Computed values

Q: What does MACE-MPA-0 (machine-learned potential) give for Na₂BaO₂ (space group P3̄m1, trigonal)?
A: The compression modulus is 51 GPa.

Task: estimate the DFT (PBEsol) result for Ti₃TaNb₂W₃Al₃ (space group Imm2, orthorhombic).
Answer: compression modulus 186 GPa

Task: estimate the HISS result for YCd₂PO₆ (space group R3̄, rhombohedral).
Answer: compression modulus 208 GPa

Q: What does DFT (PBEsol) give for HfTi₂N (space group Cmmm, orthorhombic)?
A: The compression modulus is 157 GPa.

Q: What does PET-OMat-S (machine-learned potential) give for Ta₃C₂As (space group P6₃/mmc, hexagonal)?
A: The compression modulus is 237 GPa.

Q: What does PET-OMAD-S (machine-learned potential) give for Rb2AuCl (space group Cmcm)?
A: The compression modulus is 14 GPa.

Task: estimate the PET-OMAD-S+D3(BJ) (machine-learned potential) result for Al₄Se₃S₃ (space group P1, triclinic).
Answer: compression modulus 41 GPa

Q: What does DFT (PBEsol) give for CsAgTe (space group P6̄m2, hexagonal)?
A: The compression modulus is 27 GPa.